DFT results

Calculations on free carriers (electrons) in ZnBeS2 in Pmc2_1 with r2SCAN + SOC yield a Seebeck coefficient at 900 K and a carrier concentration of 1e+18 cm⁻³ of -673 μV/K, a Seebeck coefficient at 900 K and a carrier concentration of 1e+19 cm⁻³ of -476 μV/K, a Seebeck coefficient at 900 K and a carrier concentration of 1e+20 cm⁻³ of -285 μV/K and a Seebeck coefficient at 900 K and a carrier concentration of 1e+21 cm⁻³ of -137 μV/K. With r2SCAN+U, we obtain for Mg2CrWO6 in P1 an upper limit of the phonon spectrum of 806 1/cm, an ωLO,max at Γ of 803 1/cm, an average phonon frequency ⟨ω⟩ of 392 1/cm, a Debye temperature from the mean phonon frequency of 753 K, a largest gap in the phonon spectrum of 56 1/cm and a ZPVE of 73.0 meV per atom. Calculations on Gd3InN in Pm-3m with DFT-r2SCAN yield a scattering efficiency of the strongest Raman line of 0 ×10⁻⁹ per cm per sr and a combined scattering efficiency of all Raman-active modes of 0 ×10⁻⁹ per cm per sr. With DFT-r2SCAN, we obtain for LaInO3 in P6_3cm (T/K = 300) a lattice thermal conductivity of 12 W/m-K, a lattice thermal conductivity κ_pure of isotopically pure material of 12 W/m-K, a phonon thermal conductivity κph in grains of size 100 nm of 5.3 W/m-K, a thermal diffusivity of the lattice of 5.5 mm²/s, a constant-volume heat capacity of 2.20 MJ/(m³ K) and a Cv-weighted anharmonic phonon linewidth as % of frequency of 2.5. With DFT-r2SCAN, we obtain for Lu2O3 in Ia-3 a specific heat c at T = 300 K of 0.256 J g⁻¹ K⁻¹. With DFT-r2SCAN, we obtain for apatite-type Ba5Os3O15Cl a Ba-projected mean phonon frequency of 97 1/cm, an Os-projected mean phonon frequency of 204 1/cm, a Cl-projected mean phonon frequency of 106 1/cm and an O-projected mean phonon frequency of 430 1/cm. Calculations on CuFeAlO4 in P4_122 (T/K = 600) with r2SCAN+U yield an ω at 50% κph accumulation (100 nm grains) of 62 1/cm and an ω at 90% κph accumulation (100 nm grains) of 300 1/cm. Calculations on SrAuF6 in P-1 with DFT-r2SCAN yield an upper limit of the phonon spectrum of 629 1/cm, an ωLO,max at Γ of 628 1/cm, an average phonon frequency ⟨ω⟩ of 253 1/cm, a Debye temperature from the mean phonon frequency of 486 K, a largest gap in the phonon spectrum of 60 1/cm and a ZPVE of 47.1 meV per atom.